First-principles data

We ran one-shot HSE06 on r²SCAN+rVV10 orbitals and geometries on a self-supporting (110) sphalerite-type ZnO film (F-43m) containing 10 cation layers (Miller indices referred to a 4.5 × 4.5 × 4.5 Å cell, 2×2 surface cell, 3 H₂O adsorbed per 58 Å² cell on each surface) (remark: not checked against measurements) and found that its energy with respect to bulk wurtzite (P63mc) and gas-phase H₂O at 0 K is 36.2 meV per cation and its energy of the crystal that it was cut from relative to the bulk wurtzite (P63mc) phase is 22.6 meV per cation.